First-principles data

We ran LAK on r2SCAN geometries on an In atom (with a share of the trapped electrons; neighbours O at 2.17, 2.22, 2.28 and 2.42 Å; nearest metal Zn at 2.64 Å; 1.41 Å from the defect) at an O vacancy (charge 0; the missing O was bonded to 2 In and 2 Zn; nearest metals In at 1.4 Å, Zn at 2.0 Å, Zn at 2.0 Å, Zn at 3.3 Å and Ga at 3.3 Å) in a-InGaZnO4 (cooling rate 270 K/ps) (remark: such values missed their lab check, which had only other elements; a learned potential made the glass; the structure isn't a minimum in HSE06; includes a lasting rearrangement of the glass; the sign means little, as η is near 1) and found that its ¹¹⁵In nuclear quadrupole coupling constant (C_Q) is 174 MHz and its asymmetry η_Q of the quadrupole coupling tensor is 0.92.
We ran HSE06+rVV10 on r2SCAN+rVV10 geometries on single Nb atom on S-deficient freestanding monolayer GaS, one S atom removed from the top surface (remark: the same calculation in r2SCAN+rVV10 missed its lab check; the atom pulls one of the sheet's from its place) and found that its binding energy at the global-minimum site with respect to the free atom, positive if bound is 5.46 eV, its energy at the penetration transition state, referenced to the free atom is -2.31 eV, its energy of the lowest-energy site referenced to the adatom on the pristine sheet is -4.09 eV and its saddle-point energy for permeation through the sheet, relative to an adatom on the pristine sheet is -0.94 eV.
When substitutional Hf on the Ta site in amorphous Ta36Si14N50 (mean over sites) is calculated with r2SCAN meta-GGA (remark: not checked against measurements; a learned potential made the glass; only 1 site gave a value; sites were chosen for an easy hop of the host's atom), the binding energy to a neighboring Ta vacancy (positive = attractive) is 0.51 eV, the vacancy-mediated migration barrier into an adjacent Ta vacancy is 0.50 eV and the activation energy offset from tantalum self-diffusion by vacancy hopping (migration energy difference minus vacancy binding energy) is -1.01 eV.
When gaseous OsCl4 (name: osmium tetrachloride) is calculated with CCSD(T)//ωB97X-D3(BJ) (remark: not checked against measurements; a ground state's spin is unsure), the IE_v is 9.82 eV, the adiabatic IP is 9.05 eV, the EA (vertical) is 3.66 eV and the adiabatic electron affinity (AEA) is 4.14 eV.
We ran optB88-vdW//rev-vdW-DF2 on H loss from hfac* to give CF3C(O)CC(CF3)O* and H* on the (111) surface of iridium (hfac: hexafluoroacetylacetonate) (remark: the same calculation in rev-vdW-DF2 missed its lab check) and found that its energy barrier for the surface reaction from the adsorbed initial state is 0.78 eV.
We ran scalar-relativistic PBE0 on an isolated neutral V–Fe atom pair (lowest electronic state found, head-on collision, by centre-of-mass energy) (remark: not checked against measurements) and found that its distance of closest approach r_0 at E = 1 eV is 1.492 Å, its distance of closest approach r_0 at E = 3 eV is 1.386 Å, its distance of closest approach r_0 at E = 10 eV is 1.243 Å, its distance of closest approach r_0 at E = 30 eV is 1.084 Å, its distance of closest approach r_0 at E = 100 eV is 0.876 Å and its distance of closest approach r_0 at E = 300 eV is 0.688 Å.
We ran r2SCAN meta-GGA on an In atom (bonded to 5 O; 3.88 Å from the defect) at an O vacancy holding one H (charge -1; as H on metal; the missing O was bonded to 1 In and 3 Zn; nearest metals In at 1.4 Å, Zn at 1.8 Å, Zn at 2.1 Å, Zn at 2.7 Å and Zn at 3.3 Å) in amorphous In-Zn oxide (In:Zn = 1:3) (remark: such values missed their lab check, which had only other elements; a learned potential made the glass; it may ionize in a larger cell; metals trap two of the electrons, and in HSE06 such forms are almost never as stable as charge +1) and found that its ¹¹⁵In nuclear quadrupole coupling constant (C_Q) is -220 MHz and its asymmetry η_Q of the quadrupole coupling tensor is 0.77.
We ran DFT-LDA on wurtzite GaN alloyed with In at 25% of the cation sites (stress-free, one quasi-random Ga36In12N48 cell) (remark: not checked against measurements) and found that its a-axis lattice constant is 3.239 Å and its unit-cell dimension along the c axis is 5.267 Å.
When the gas-phase reaction Ga(SiMe3)Cl2 → GaCl2 + SiMe3 is calculated with a collision-limit estimate on PBE0-D3(BJ) (remark: not checked against measurements), the upper-limit estimate of log10(k_∞ / s⁻¹) at T = 200 °C is -14.3, the upper-limit estimate of log10(k_∞ / s⁻¹) at T = 300 °C is -8.6 and the upper-limit estimate of log10(k_∞ / s⁻¹) at T = 400 °C is -4.6.
When gaseous AlH2(OH) (name: dihydrido(hydroxo)aluminium) is calculated with ωB97M-V without VV10//ωB97X-D3(BJ), the dipole moment μ is 1.21 D.
When MoCl5 adsorbed on a full inhibitor layer of acetic acid (bound by AcOH → C2H3O* + O* + ½ H2; 3.9 per nm²) on clean Mo(110) (1.54 nm² cell) is calculated with transition-state theory on r2SCAN+rVV10 (remark: not checked against measurements; with estimated vibrations), the Arrhenius activation energy of molecular desorption at 400 °C is 2.35 eV, the lg(A/s⁻¹) for desorption of the undissociated molecule, T = 400 °C is 18.1, the 250 °C rate constant for desorption as the intact molecule, as log10(k/s⁻¹) is -4.6, the 400 °C rate constant for desorption as the intact molecule, as log10(k/s⁻¹) is 0.5 and the 550 °C rate constant for desorption as the intact molecule, as log10(k/s⁻¹) is 3.7.
We ran binary-encounter-Bethe (BEB) theory on Hartree-Fock orbitals with an ωB97M-V threshold on gaseous Sn(NCO)4 (name: tetrakis(isocyanato)tin) (remark: not checked against measurements) and found that its maximum total electron-impact ionization cross section is 17.7 Å² and its electron energy at the ionization cross section maximum is 95 eV.
We ran r2SCAN + Boltzmann transport on CrB-type ScSi (remark: this method missed its lab check) and found that its phonon-limited electrical resistivity along a at 373 K is 62.0 micro-ohm cm, its ρ_ph along the b axis at 373 K is 39.3 micro-ohm cm, its phonon-limited electrical resistivity along c at 373 K is 11.5 micro-ohm cm and its phonon-limited electrical resistivity at 373 K, averaged over directions is 23.4 micro-ohm cm.
We ran DFT (PBEsol) on the band of the twist of NH2 bonded to Hf and Si (one mode per cell) at the reacting site after the step N-H* + Hf(NEtMe)4 → N-Hf(NEtMe)3* + HNEtMe on β-Si3N4(0001) (NH2: 6.0 nm⁻², NH: 6.0 nm⁻²) (1.5 nm² cell) (remark: such values missed their lab check in r2SCAN+rVV10; the product may have lower forms) and found that its harmonic normal-mode frequency is 917 cm^-1.
When polar orthorhombic (Pca21) ZrO2 with Ga on 6.25% of the cation sites and Nb on 6.25% of the cation sites (stress-free, one quasi-random Zr28Ga2Nb2O64 cell) is calculated with r2SCAN+rVV10, the effective CN of O is 3.3 and the average bond length l_av of O is 2.122 Å.
When the gas-phase dissociation ZrCl(OH)3⁺ → ZrCl(OH)2 + OH⁺ is calculated with ωB97M-V//ωB97X-D3(BJ) (remark: not checked against measurements; a structure keeps a stray imaginary mode), the E_diss at 0 K is 7.91 eV.
We ran ωB97M-V//ωB97X-D3(BJ) on the post-reactive complex for GaF3 + Zn(C2H5)2 → Ga(C2H5)F2 + Zn(C2H5)F (ligand exchange, gas phase) (singlet) (remark: not checked against measurements) and found that its ΔH(298 K) relative to separated reactants is -220.9 kJ mol⁻¹.
We ran B3LYP-D4/C-PCM on the first intermediate in the aqueous cleavage of the Si-O bond of Si(OSi(OH)3)F2-OSi(OH)3 (a cluster model of SiO2) by HF (3 further explicit waters, etchant at 1 mol/L, associative path; at this point: adduct) and found that its Si(central)–O(leaving) bond length is 1.661 Å.
We ran HSE06 ΔSCF on r2SCAN+rVV10 geometries on a surface Hf atom (bonded to 5 O, and to O of the adsorbate; 0.9 Å below the adsorbate-free surface's top heavy atom) beside reacted acetic acid (split into C2H3O (on Hf and O) and OH (on Hf)) on bare monoclinic HfO2(001) (coverage 0.95 per nm²) (remark: its lab check passed, but had no case like this; the surface is metastable, as it has a lower form; other products may be lower; less sure for a transition metal in a compound) and found that its ΔBE(Hf 4f7/2) vs. the substrate peak is -0.11 eV.
We ran transition-state theory on HSE06-D3(BJ)//r2SCAN+rVV10 on ethanethiol adsorbed on methylated a-SiO2 representing SiOCH, with surface densities of 2.8 nm⁻² for Si-CH3 and 1.4 nm⁻² for OH (1.45 nm² cell) (remark: not checked against measurements; one patch of a glass that a learned potential made; the slab may have a lower form) and found that its Arrhenius activation energy of molecular desorption at 250 °C is 0.59 eV, its 150 °C rate constant for desorption as the intact molecule, as log10(k/s⁻¹) is 8.9, its 250 °C rate constant for desorption as the intact molecule, as log10(k/s⁻¹) is 10.3, its 350 °C rate constant for desorption as the intact molecule, as log10(k/s⁻¹) is 11.2 and its 450 °C rate constant for desorption as the intact molecule, as log10(k/s⁻¹) is 11.8.
We ran r2SCAN meta-GGA on a Zn atom (bonded to 4 O; 2.57 Å from the defect) at an O vacancy holding two H (charge +2; as one H on metal and a hydroxyl; the missing O was bonded to 3 In; nearest metals In at 1.8 Å, In at 2.5 Å, In at 2.7 Å, Zn at 3.3 Å and In at 3.5 Å) in a-In–Ga–Zn–O with cation ratio In:Ga:Zn = 3:1:1 (remark: such values missed their lab check; a learned potential made the glass) and found that its ⁶⁷Zn C_Q is 20.4 MHz and its asymmetry η_Q of the quadrupole coupling tensor is 0.54.
When an isolated neutral N–La atom pair (lowest electronic state found, spin-unrestricted) is calculated with scalar-relativistic CCSD(T) (remark: unlike r2SCAN's), the number of spin-up minus spin-down electrons with the atoms 0.8 Å apart is 0.00.
When the gas-phase dissociative ionization e⁻ + ZrEtCl → ZrEt + Cl⁺ + 2 e⁻ is calculated with B2GP-PLYP-D3(BJ)//ωB97X-D3(BJ) (remark: not checked against measurements; a ground state's spin is unsure), the thermochemical reaction threshold ΔE(0 K) is 18.22 eV.
When N(CH3)2 ligand loss, Al(N(CH3)2)(CH3)2* → Al(CH3)2* + N(CH3)2*, on the Al/Sc-terminated (111) face of Al3Sc is calculated with r2SCAN+rVV10//rev-vdW-DF2 (remark: this method puts whole depositions too far uphill), the ΔE_r (each adsorbed species calculated separately) is 0.21 eV.
We ran LAK on SrMg2Pd [Cmcm] (r2SCAN structure, axes a < c < b) and found that its Fermi velocity averaged over the Fermi surface is 6.53 ×10⁵ m/s.
We ran r2SCAN meta-GGA on F on O's site next to a vacancy of O in HfSiO4 [I41/amd] (charge +1) and found that its mean Bader charge on 2 O atoms at 3.7 Å from the defect centre is -1.48 e and its Bader charge on a single O atom at 5.0 Å from the defect centre is -1.46 e.
When gaseous MoClBr (name: bromochloromolybdenum) is calculated with ωB97X-D3(BJ), the molybdenum–chlorine distance is 2.264 Å, the molybdenum–bromine distance is 2.405 Å and the θ(Br–Mo–Cl) is 131 deg.
We ran rev-vdW-DF2 on the reaction Ta(NH2)Cl3* → Ta(NH2)Cl2* + Cl* on N-terminated ε-TaN(10-11) (remark: this method puts whole depositions too far uphill) and found that its ΔE_r (each adsorbed species calculated separately) is -0.63 eV.
When As_Ga at the (111) CTB in GaAs [F-43m, no. 216] (a rotation twin, charge 0, relative to its site in the bulk) is calculated with HSE06 on r2SCAN geometries (VASP) (remark: not checked against measurements), the E_site (hexagonal stacking, 1.2 Å from the fault midplane toward the anion face) is -0.054 eV and the site energy at 2.0 Å from the fault center toward the cation face (cubic stacking) is -0.115 eV.
When the ionization of [WO2(C3H3O4)(OH)(H2O)] in water to its conjugate base [WO2(C3H2O4)(OH)(H2O)]⁻ and H⁺ (ligand, in any protonation state: malonate) is calculated with r2SCAN-D4/SMD//B3LYP-D4 with 12 explicit outer waters (remark: the same calculation in ωB97M-V/SMD missed its lab check; the method's mean absolute error on like measurements is 2.6 log units), the acid dissociation constant (pKa) at 25 °C is -2.8.
We ran RPBE on Cu self-diffusion along the coincidence interface of Cu(111) with O-terminated α-quartz SiO2(0001) (matched at 4:1 surface cells, rotated by 0°, SiO2 strained by 2.8% and 2.8%) (remark: the same calculation in r2SCAN missed its lab check; an idealized interface; may depend on the cell's width) and found that its Cu self-interstitial migration energy along [-101] is 0.31 eV and its Cu self-interstitial migration energy along [1-21] is 0.31 eV.
When the Vac_In-H_i complex in CuAu-I ordered In0.5Ga0.5As (an ordered alloy, in its lowest form at each charge) is calculated with DD-r2SCAN (remark: not checked against measurements), the lowest of the three principal elastic dipole components, charge -2, Fermi level pinned to the VBM (positive = lattice dilation) is -10.7 eV, the middle eigenvalue of the elastic dipole tensor, charge state -2, E_F at the valence band maximum (positive for lattice expansion) is -8.7 eV and the highest elastic dipole principal value for the defect with charge -2, Fermi level at the top of the valence band (expansion positive) is -2.1 eV.